- Ba2Ti6O13 (space group C2/m): r²SCAN+U+rVV10 cell volume per atom 12.7 Å^3/atom
- tetragonal barium titanate (space group P4mm): r2SCAN meta-GGA mass per unit volume 5.97 g/cc, formation energy ΔEcp relative to the most competing phases -38 meV/atom, atomisation energy per atom 6.44 eV/atom [experiment: density 6.02 g/cm³ (tetragonal, calculated from crystal structure)]
- KNa7(C2O4)4 (space group P1), (100) surface: r²SCAN+rVV10 E_surf 0.41 J/m^2
- Fe2Ni3Al (space group P4/mmm): r2SCAN meta-GGA mass per unit volume 7.62 g/cc, formation energy ΔEcp relative to the most competing phases 50 meV/atom, atomisation energy per atom 4.72 eV/atom, density of states at the Fermi level 0.45 per eV per atom
- magnesium orthotellurate (space group Ia-3): r2SCAN meta-GGA shear modulus of elasticity 87 GPa, Young's modulus (Y) 218 GPa
- KZr8N4Te8 (space group R-3m): r2SCAN meta-GGA formation enthalpy -1.25 eV/atom
- CsAsSe2 (space group C2/c): r2SCAN meta-GGA formation enthalpy -0.76 eV/atom
- Zr3SiC (space group Cmcm), (130) surface plane: r2SCAN meta-GGA E_surf 1.81 J/m^2